According to DFT-PBEsol, TiMoSb (space group I4mm) has a c13 of 118.2 GPa, a c33 of 303.1 GPa, a c44 of 68.12 GPa, an orientationally averaged unscreened plasma frequency of 4.832 eV, a ħω_p,ab of 4.226 eV and a Drude plasma energy ħω_p along the c axis of 5.857 eV.
According to r2SCAN+SOC, tetragonal V5RuGa2 (space group P-4m2) has a computed band gap of 0.00 eV.
According to HLE17, orthorhombic BeZn4Se3Te2 (space group Imm2) ([010] axis strained uniaxially by -0.5%) has a computed band gap of 2.01 eV.
At the HSE06+D3(BJ) level, monoclinic BiRhI6 (space group C2) ([100] axis strained uniaxially by -2.25%) (remark: without LO-TO splitting) shows a highest optical phonon frequency at Γ of 216 1/cm.